Within r2SCAN+rVV10, Ni2Te4Br in No. 166 (orbitals: Br Ni Te) is found to have a monolayer ionization potential of 4.60 eV, a vacuum level offset ΔE_vac between the two sides of an isolated layer of 0.00 eV, a calculated Eg(monolayer) − Eg(bulk) of 0.00 eV, a total magnetic moment per area of an isolated single layer of 0 μB per nm² and an exfoliation energy of 33.6 meV/Å^2.